Simulation summary

PBEsol predicts that Au_Pt in B19 PtMo (25% Au) (remark: doubtful: the average over energy may be far from the value at the Fermi level itself, and can even change the other way) has an electronic DOS in a window of about ±0.4 eV centered on the Fermi energy of 0.706 states/eV per atom.
PBE gives neutral V_Ta in hexagonal Nb3TaC4 in P-6m2, no. 187 (32-atom cell) (remark: doubtful: the average over energy may be far from the value at the Fermi level itself, and can even change the other way) an electronic DOS in a window of about ±0.4 eV centered on the Fermi energy of 0.346 states/eV per atom.
WC predicts that hexagonal vanadium(III) nitride in P63/mmc, no. 194 has an electronic DOS in a window of about ±0.4 eV centered on the Fermi energy of 0.474 states/eV per atom.
r²SCAN gives trigonal NbSiC2 in P3m1, no. 156 an electronic DOS in a window of about ±0.4 eV centered on the Fermi energy of 0.201 states/eV per atom.
PBEsol predicts that Mo substituting for Mn in Mn2AlB2 MAB phase in Cmmm (1 in 10) has an electronic DOS in a window of about ±0.4 eV centered on the Fermi energy of 0.578 states/eV per atom, a spin polarisation near the Fermi level of 18.67 %, a net μ_spin per cell of 3.162 Bohr magnetons and a maximum spin magnetic moment on a single atom of 0.475 Bohr magnetons.
LDA predicts that Ba2ZrRuO6 in P4/mmm has an electronic DOS in a window of about ±0.4 eV centered on the Fermi energy of 0.437 states/eV per atom, a spin polarisation near the Fermi level of -2.80 % and a maximum spin magnetic moment on a single atom of 0.364 Bohr magnetons.
r2SCAN+D3(BJ)-ATM gives FeB-type lanthanum monosilicide in Pnma, no. 62 an electronic DOS in a window of about ±0.4 eV centered on the Fermi energy of 0.759 states/eV per atom.
r²SCAN gives Cd_Al in tetragonal AlNiCo2 in I4/mmm, no. 139 (20% Cd) an electronic DOS in a window of about ±0.4 eV centered on the Fermi energy of 0.773 states/eV per atom, a spin polarisation near the Fermi level of -59.71 %, a net μ_spin per cell of 18.44 Bohr magnetons and a maximum spin magnetic moment on a single atom of 1.748 Bohr magnetons.